Computed values

According to DFT-r2SCAN, a (100) slab of BiCuS$_{2}$ (No. 43) (slab thickness = 7.6 Å) has an E$_{vac}$ − E$_{VBM}$ of 4.35 eV. According to HISS, a (001) slab of LuGdO$_{3}$ (No. 62) (slab thickness = 5.6 Å) has a theoretical bandgap of 4.82 eV. According to DFT-r2SCAN, PbSn$_{3}$Ru$_{2}$ (No. 42) has a volume of 20.1 Å³/atom. According to r²SCAN+D3(BJ), substitutional Mg on the Ge site in germanium(IV) sulfide (GeS$_{2}$) (No. 137) (substitution level 1/8) has an a-axis lattice constant of 3.468 Å, a cell parameter along the c axis of 11.10 Å, an average bond length at the dopant site (4 nearest neighbors) of 2.377 Å and a lattice volume change on a per-atom basis of 0.880 %. According to rev-vdW-DF2, a two-dimensional (2D) nanosheet of ZrHfS$_{2}$Te$_{2}$ (No. 10) (number of layers: 1) has a work function of 5.18 eV. At the RS-DDH level, a neutral Fr-site vacancy (6-fold site) in LuFr$_{3}$F$_{6}$ (No. 87) (30 atoms per supercell) (remark: doubtful: the run may have ended in a false, metastable or unconverged electronic or spin state) shows a theoretical maximum gap around the Fermi energy of 8.482 eV, a theoretical E$_{gap}$ (HOMO-LUMO) of 0.000 eV and a largest local magnetic moment (spin contribution) of 0.067 μ_B. At the DFT-PBEsol level, Ga3Al2P4Sb (R3m) shows a lowest Γ-point phonon frequency excluding acoustic modes (imaginary reported as negative) of 39.87 1/cm. At the DFT-PBEsol level, substitutional Ti on the Zr site in ZrHfO (No. 14) (substitution level 1/8) shows a density of states within about 0.4 eV of the Fermi energy of 0.442 states/eV per atom.